[r2SCAN+D3(BJ)-ATM] AgP3O8 (space group C2/m) (remark: doubtful: it relaxed to a cell whose proportions differ from the given one's by over 8%): electron effective mass = 0.53 m_e
[DFT-PBEsol] BaCaTe2 (space group R-3m): electron effective mass = 0.35 m_e
[DFT-r2SCAN] SrAu2SnSe2S2 (space group No. 5) (remark: doubtful: it relaxed to a cell whose proportions differ from the given one's by over 8%): electron effective mass = 0.48 m_e
[DFT-HSE06] MgPbTeSe (space group P-1): electron effective mass = 0.25 m_e
[DFT-PBEsol] KCdFCl2 (space group No. 11): electron effective mass = 0.48 m_e
[DFT-PBEsol] KLiCu2Br4 (space group No. 23): electron effective mass = 0.54 m_e
[DFT-PBEsol] Ca2ZrO4 (space group No. 55): electron effective mass = 0.91 m_e
[r2SCAN+SOC] NaAcPb2S4 (space group No. 139): electron effective mass = 0.11 m_e
[vdW-DF2] Cr2Ga2Se5S (space group No. 8): electron effective mass = 0.88 m_e
[r2SCAN+rVV10] ScInS3 (space group No. 11), ultrathin sheet, 1 ML: electron effective mass = 0.69 m_e
[DFT-r2SCAN] LaCoPoO6 (space group No. 149): electron effective mass = 1.13 m_e
[HISS+SOC] LiInF3 (space group P-1): electron effective mass = 0.82 m_e